Computed values

When La₃Pb (No. 221) is calculated with PBE, the mean density of states in a window of roughly ±0.4 eV centred on E_F is 1.214 states/eV per atom.
When a two-dimensional (2D) nanosheet of BiSbSTe₂ (2L, parallel, top-layer Te over bottom-layer Sb) is calculated with HSE06 (remark: doubtful), the EA is 5.52 eV.